First-principles data

At the r2SCAN level, orthorhombic Th₂Fe₂In (Cmmm, no. 65) shows a thorium electric field gradient (Vzz) of -9.02 ×10²¹ V/m², a quadrupole asymmetry parameter for thorium of 0.31, an absolute value of eQV_zz/h at the thorium nucleus of 678 MHz, a maximum thorium nuclear quadrupole resonance (NQR) frequency of 200 MHz, an iron electric field gradient (Vzz) of 6.44 ×10²¹ V/m² and a quadrupole asymmetry parameter for iron of 0.54. According to r2SCAN+rVV10, monoclinic SrCd₅Cl₁₂ (C2/m, no. 12) has a strontium electric field gradient (Vzz) of 2.40 ×10²¹ V/m², a quadrupole asymmetry parameter for strontium of 0.01, an absolute value of eQV_zz/h at the strontium nucleus of 17.7 MHz and a maximum strontium nuclear quadrupole resonance (NQR) frequency of 2.95 MHz. At the r2SCAN level, orthorhombic PuGa (Immm, no. 71) shows a gallium electric field gradient (Vzz) of -4.82 ×10²¹ V/m², a quadrupole asymmetry parameter for gallium of 0.44, an absolute value of eQV_zz/h at the gallium nucleus of 19.9 MHz and a maximum gallium nuclear quadrupole resonance (NQR) frequency of 10.3 MHz. At the r2SCAN level, hexagonal BaPd₄Ga₆ (P6̄m2, no. 187) shows a barium electric field gradient (Vzz) of -5.01 ×10²¹ V/m², a quadrupole asymmetry parameter for barium of 0.00, an absolute value of eQV_zz/h at the barium nucleus of 28.6 MHz and a maximum barium nuclear quadrupole resonance (NQR) frequency of 14.3 MHz. At the r2SCAN+rVV10 level, tetragonal NH₄OCN (P4/nmm, no. 129) shows an oxygen electric field gradient (Vzz) of 9.62 ×10²¹ V/m², a quadrupole asymmetry parameter for oxygen of 0.00, an absolute value of eQV_zz/h at the oxygen nucleus of 5.96 MHz and a maximum oxygen nuclear quadrupole resonance (NQR) frequency of 1.79 MHz. According to r2SCAN+U, Ca2Mn2Si4O11(OH)4·2H2O (C2) has a calcium electric field gradient (Vzz) of 1.94 ×10²¹ V/m², a quadrupole asymmetry parameter for calcium of 0.97, an absolute value of eQV_zz/h at the calcium nucleus of 1.91 MHz, a maximum calcium nuclear quadrupole resonance (NQR) frequency of 0.368 MHz, a manganese electric field gradient (Vzz) of 2.15 ×10²¹ V/m² and a quadrupole asymmetry parameter for manganese of 0.95. According to r2SCAN+U, monoclinic Sr₂TiNbO₆ (C2/m, no. 12) has a strontium electric field gradient (Vzz) of -1.18 ×10²¹ V/m², a quadrupole asymmetry parameter for strontium of 0.44, an absolute value of eQV_zz/h at the strontium nucleus of 8.71 MHz, a maximum strontium nuclear quadrupole resonance (NQR) frequency of 1.43 MHz, a titanium electric field gradient (Vzz) of -0.10 ×10²¹ V/m² and a quadrupole asymmetry parameter for titanium of 0.56. According to r2SCAN+rVV10, rhombohedral Tl₃Sc₃ZrTe₈ (R3̄m, no. 166) has a zirconium electric field gradient (Vzz) of -1.80 ×10²¹ V/m², a quadrupole asymmetry parameter for zirconium of 0.00, an absolute value of eQV_zz/h at the zirconium nucleus of 7.67 MHz and a maximum zirconium nuclear quadrupole resonance (NQR) frequency of 2.30 MHz. According to r2SCAN, Li4Ho3YS8 (R-3m) has an yttrium electric field gradient (Vzz) of 1.07 ×10²¹ V/m² and a quadrupole asymmetry parameter for yttrium of 0.00. According to r2SCAN, tetragonal MnPdPtIn (I4̄m2, no. 119) has a manganese electric field gradient (Vzz) of 0.33 ×10²¹ V/m², a quadrupole asymmetry parameter for manganese of 0.00, an absolute value of eQV_zz/h at the manganese nucleus of 2.66 MHz, a maximum manganese nuclear quadrupole resonance (NQR) frequency of 0.798 MHz, a palladium electric field gradient (Vzz) of -2.11 ×10²¹ V/m² and a quadrupole asymmetry parameter for palladium of 0.30. At the r2SCAN+U level, triclinic MnSc₂VO₆ (P1, no. 1) shows a manganese electric field gradient (Vzz) of 3.70 ×10²¹ V/m², a quadrupole asymmetry parameter for manganese of 0.22, an absolute value of eQV_zz/h at the manganese nucleus of 29.6 MHz, a maximum manganese nuclear quadrupole resonance (NQR) frequency of 8.78 MHz, a vanadium electric field gradient (Vzz) of 6.04 ×10²¹ V/m² and a quadrupole asymmetry parameter for vanadium of 0.06. At the r2SCAN+U+rVV10 level, monoclinic CrF₅ (chromium pentafluoride) (C2/c, no. 15) shows a chromium electric field gradient (Vzz) of -12.0 ×10²¹ V/m², a quadrupole asymmetry parameter for chromium of 0.25, an absolute value of eQV_zz/h at the chromium nucleus of 43.4 MHz and a maximum chromium nuclear quadrupole resonance (NQR) frequency of 21.9 MHz. At the r2SCAN level, Rb2PtF4 (P4/mmm) shows a rubidium electric field gradient (Vzz) of 2.18 ×10²¹ V/m², a quadrupole asymmetry parameter for rubidium of 0.13, an absolute value of eQV_zz/h at the rubidium nucleus of 7.04 MHz, a maximum rubidium nuclear quadrupole resonance (NQR) frequency of 3.53 MHz, a fluorine electric field gradient (Vzz) of 16.2 ×10²¹ V/m² and a quadrupole asymmetry parameter for fluorine of 0.01. According to r2SCAN, monoclinic CaYAgSe₃ (P2₁/m, no. 11) has an yttrium electric field gradient (Vzz) of -1.46 ×10²¹ V/m² and a quadrupole asymmetry parameter for yttrium of 0.75. At the r2SCAN level, tau-Ti₂Co₂₁B₆ shows a titanium electric field gradient (Vzz) of 0.00 ×10²¹ V/m², a boron electric field gradient (Vzz) of 0.35 ×10²¹ V/m², a quadrupole asymmetry parameter for boron of 0.00, an absolute value of eQV_zz/h at the boron nucleus of 0.343 MHz and a maximum boron nuclear quadrupole resonance (NQR) frequency of 0.171 MHz. According to r2SCAN+rVV10, hexagonal RbPbSb (P6₃mc, no. 186) has an antimony electric field gradient (Vzz) of -13.7 ×10²¹ V/m², a quadrupole asymmetry parameter for antimony of 0.00, an absolute value of eQV_zz/h at the antimony nucleus of 181 MHz and a maximum antimony nuclear quadrupole resonance (NQR) frequency of 54.2 MHz.